## silanol-terminated SiO₂(101) in the α-cristobalite structure, α_OH = 4.9 OH/nm² (single silanols only), reaction O-H* + Sb(OEt)3 → O-Sb(OEt)2* + EtOH (first ligand exchange), 1.63 nm² surface cell
HSE06-D3(BJ)//r2SCAN+rVV10 results
remark: not checked against measurements
adsorption energy before reaction (negative if bound): -1.34 eV
overall reaction energy, from separated reactants to separated products: -0.88 eV
reaction energy at the most stable site found, from separated reactants to separated products: -1.11 eV
reaction energy ΔE, separated reactants → adsorbed products (before desorption): -1.69 eV
product desorption energy: 0.80 eV

## Si(111) with a full layer of H, one on each top Si atom, etch step (*Si)GeH(OH)2 + HF(g) → *SiH + GeHF(OH)2(g) (HF breaking the last Ge-Si back bond), 1.15 nm² surface cell
rev-vdW-DF2//r2SCAN+rVV10 results
remark: not checked against measurements
adsorption energy before reaction (negative if bound): -0.51 eV
net reaction energy including product desorption, relative to the separated reactants: -0.17 eV
reaction energy before product desorption, relative to the separated reactants: -0.39 eV
E_des of the gaseous product: 0.22 eV